DFT results

Calculations on Bi substituting for Te in Sn3S3Se2Te [P1] (1 in 4) with DFT-LDA (remark: doubtful: it includes the strain energy of another functional's geometry) yield an energy of substitution of 0.48 eV.
Calculations on VMo2NbSe8 [P-6m2] with DFT-LDA yield a largest local magnetic moment (spin contribution) of 0.652 μ_B.
With DFT-LDA, we obtain for a sheet of InGaS2Se [Cmc21] (N = 3 layers) a cleavage energy of 0.19 J m-2.
Calculations on ordered Cd0.25Mg0.125Hg0.375Zn0.25S [C2] with GGA-PBEsol yield a conduction-band effective mass of 0.09 mₑ.
With r²SCAN+D3(BJ), we obtain for a sheet of In2Te3 [C2/m] (1L nanosheet) a conduction band minimum below the vacuum level of 4.02 eV.
With r²SCAN+SOC, we obtain for the (1 1 0) face of ZrTiMoPd [F-43m] (thickness t = 4.5 Å) a density of states N(E) averaged over approximately EF ± 0.2 eV of 0.716 states/eV per atom.
Calculations on a sheet of SnPtS3Se [Cm] (1 layer) with HSE06+D3(BJ) (remark: doubtful) yield an ionization potential (IP) of 6.75 eV.
With SG4, we obtain for a P atom occupying a N lattice site (P_N) (site 2 of 2) in Zr8Al4CN3 [P-3m1] (site fraction 1/9) (remark: doubtful: it includes the strain energy of another functional's geometry) an energy of substitution of 2.03 eV.
Calculations on the (1 1 0) face of RuNi3Al4 [P4/mmm] (thickness t = 4.2 Å) with r²SCAN+rVV10 yield a work function of 4.89 eV.
With HSE, we obtain for the (11-20) face of ordered Hf1.5Ti0.5BiP [P3m1] (thickness t = 7.5 Å) a work function of 4.13 eV.
Calculations on the (1 1 0) face of GdNbO4 [C2/c] (thickness t = 4.8 Å) with GGA-PBEsol yield a largest local magnetic moment (spin contribution) of 6.814 μ_B.
Calculations on a sheet of Sn3S4Se2 [R3] (1L nanosheet) with MS-PBEl yield a conduction-band effective mass of 0.36 mₑ.
Calculations on an As atom occupying a Co lattice site (As_Co) in A15 V3Co (site fraction 1/8) with optB88-vdW (remark: doubtful: the average over energy may be far from the value at the Fermi level itself, and can even change the other way) yield a density of states N(E) averaged over approximately EF ± 0.4 eV of 1.090 states/eV per atom.
Calculations on V2CdBr6 [C2/m] with r²SCAN+D3(BJ)-ATM (remark: not the ground state) yield a conduction-band effective mass of 0.45 mₑ.
With r²SCAN, we obtain for Ga6P5As [C2] a harmonic mean of the directional hole effective masses of 0.212 mₑ, a VRH shear modulus G of 56.13 GPa, a Young's modulus E in the Hill approximation of 138.0 GPa, an isotropic Poisson ratio (VRH) of 0.230, an empirically estimated Vickers hardness of 8.476 GPa and a longitudinal sound velocity vl (polycrystalline) of 6.066 km/s.
Calculations on ordered CdS0.8Se0.2 [Cm] with r²SCAN yield a theoretical max. energy gap near EF of 1.172 eV and a theoretical HOMO-LUMO energy gap ΔEHL of 1.172 eV.
Calculations on a sheet of SbAt3 [R-3] (N = 2 layers) with HSE03 yield a theoretical minimum direct energy gap of 1.948 eV and a harmonic mean of the directional hole effective masses of 1.338 mₑ.
Calculations on Ga2AlSb3 [Cmc21] with r²SCAN yield a theoretical bandgap energy of 0.74 eV.
With BEEF-vdW, we obtain for the (0 0 1) face of Ti5MnPt6 [Immm] (thickness t = 11.8 Å) a density of states N(E) averaged over approximately EF ± 0.2 eV of 1.162 states/eV per atom, a spin polarization P close to the Fermi level of -10.22 % and a largest local magnetic moment (spin contribution) of 3.493 μ_B.
With r²SCAN, we obtain for the (11-20) face of 3R-ScAgO2 (thickness t = 8.0 Å) a conduction band minimum below the vacuum level of 2.36 eV.
Calculations on a Pb atom occupying a Na lattice site (Pb_Na) in Na2HgSe2 [I4/mmm] (site fraction 1/10) with optB86b-vdW yield a total spin magnetic moment of the cell of 0.926 μ_B and a largest local magnetic moment (spin contribution) of 0.153 μ_B.
With r²SCAN, we obtain for Pd3AgS4 [P42/m] an a-axis length of 6.662 Å and a c of 6.603 Å.
With DFT-LDA, we obtain for Ga substituting for Sn (site 2 of 3) in Sn3Si13 [Pm] (1 in 6) (remark: doubtful: it includes the strain energy of another functional's geometry) an energy of substitution of -0.27 eV.
With SevenNet-0 (machine-learned potential), we obtain for SrSn2Se3 [P-3m1] a lowest zone-centre optic mode frequency (negative when imaginary) of -30.95 cm-1.